Computed values

According to r2SCAN meta-GGA, orthorhombic Au$_{2}$Sr$_{5}$Si$_{2}$ (space group Cmce) has a DOS at the Fermi level (SOC included) of 0.66 per eV per atom. According to r2SCAN meta-GGA, rhombohedral Sc$_{2}$CSb (space group R-3m) has a DOS at the Fermi level (SOC included) of 0.27 per eV per atom. At the r2SCAN meta-GGA level, tetragonal Pb$_{3}$Mg$_{5}$Cs$_{2}$ (space group I4/mmm) shows a DOS at the Fermi level (SOC included) of 0.27 per eV per atom. According to r2SCAN meta-GGA, Pd8BiSb2 (space group P-1) has a DOS at the Fermi level (SOC included) of 0.29 per eV per atom.